DFT results

We ran DFT (r2SCAN) on Sc₄ZrCu (P4/mmm) and found that its formation energy per atom is -0.04 eV per atom.

When YAgIn₃ (I4mm) is calculated with DFT (r2SCAN), the formation energy per atom is -0.31 eV per atom.

We ran DFT (r2SCAN) on Rh₂SnSb (Pmc2₁) and found that its formation energy per atom is -0.56 eV per atom.

When BiMg₃₀FeO₃₂ (P4/mmm) is calculated with r²SCAN+U, the formation energy per atom is -2.85 eV per atom.